Computed values

cyclo-C(CH$_2$CH$_3$)(O)CHCHCHCH adsorbed on Ir(211)
functional: rev-vdW-DF2
shortest O-Ir distance (adsorbate O, surface Ir): 1.99 Å
shortest C-Ir distance (adsorbate C, surface Ir): 2.13 Å
longest carbon-carbon bond length in the adsorbate: 1.54 Å
intramolecular C–O bond length of the adsorbed species: 1.42 Å